According to GGA-PBEsol, monoclinic CoReSi$_{2}$ in P2$_{1}$, monoclinic has a formation energy per atom of -0.47 eV atom⁻¹.